calcium nitride fluoride [R3m]
functional: r2SCAN
hole mass (in the ab plane): 4.9 m_e

Ca2Ag [C2/m]
functional: r2SCAN
formation energy: -0.21 eV/atom

In$_4$PtSc [Cmcm]
functional: r2SCAN
unscreened plasma energy of free electrons: 3.93 eV
least unscreened plasma energy over polarisations: 2.92 eV
lowest plasmon: 12.19 eV
plasmonic quality −ε1/ε2 at 633 nm: 0.08
sunlight absorbed by an opaque piece: 36 %
daylight through a 10 nm film: 14 %

Sr2Mg3GaSn4 [P-4m2]
functional: r2SCAN
interband ε2 (3 eV): 19
interband ε2 (5 eV): 4.5

Bi$_2$O$_2$Se$_3$Sr$_2$ [C2/m]
functional: r2SCAN
elastic constant (C44): 18.0 GPa
elastic constant (C55): 29.4 GPa
elastic constant (C66): 14.0 GPa
elastic constant (C15): 3.5 GPa
elastic constant (C25): 7.1 GPa
elastic constant (C35): 10.3 GPa

As$_2$Ir$_2$TiZr [Pm]
functional: r2SCAN + SOC
valence spin splitting: 0.00 meV
valence spin splitting coefficient α: 0.06 eV Å
conduction spin splitting: 0.00 meV

S$_{12}$Ti$_7$ [P-1]
functional: r2SCAN
states at the Fermi level: 0.44 per eV per atom

triuranium disilicide [P4/mbm]
functional: r2SCAN
density: 11.7 g/cm³
measured: density 12.2 g/cm³ (ε, tetragonal)

Ag$_4$MgY$_3$ [P4/mmm]
functional: r2SCAN
plasma frequency: 4.61 eV
rms Fermi velocity: 5.21 ×10⁵ m/s
resistivity times mean free path: 12.7 ×10⁻¹⁶ Ω m²
lowest plasma frequency: 4.57 eV
highest plasma frequency: 4.69 eV
resistivity times mean free path along best axis: 12.0 ×10⁻¹⁶ Ω m²

CuIn$_2$Se$_4$ [C2/m]
functional: r2SCAN+rVV10
interband ε2 (0.5 eV): 6.0
interband ε2 (0.75 eV): 6.8
interband ε2 (1 eV): 8.8
interband ε2 (1.25 eV): 6.2
interband ε2 (1.5 eV): 5.8
interband ε2 (2 eV): 4.0

Ga$_6$LaSc [P4/mmm]
functional: r2SCAN
resistivity times mean free path along worst axis: 12.0 ×10⁻¹⁶ Ω m²

CrLi$_3$S$_6$U$_2$ [P-1]
functional: r2SCAN shifted to the HSE06 gap
theoretical onset above band gap: 0.20 eV
onset of direct absorption at 10 per μm: 0.94 eV
direct absorption at 589 nm: 15 per μm
efficiency of an ideal solar cell 0.5 μm thick by direct absorption: 20.6 %

In$_3$La$_2$Pt$_4$Si [P-4m2]
functional: r2SCAN
interband ε2 (0.5 eV): 93
interband ε2 (0.75 eV): 52
interband ε2 (1 eV): 30
interband ε2 (1.25 eV): 21
interband ε2 (1.5 eV): 18
interband ε2 (2 eV): 12

Y4Mg [R-3m]
functional: r2SCAN
electrons per atom (filled shells, Y 4d): 2.1
band centre from the Fermi level (filled shells, Y 4d): -1.02 eV

Hf$_2$N$_2$O [C2/m]
functional: r2SCAN shifted to the HSE06 gap
onset of direct absorption at 1 per μm: 3.40 eV
theoretical onset above band gap: 0.29 eV
onset of direct absorption at 10 per μm: 4.09 eV
direct absorption at 589 nm: 0.00 per μm
efficiency of an ideal solar cell 0.5 μm thick by direct absorption: 1.5 %

CFeNi$_2$Sc [P4/mmm]
functional: r2SCAN
mean interband ε2 from 800 to 2500 nm: 25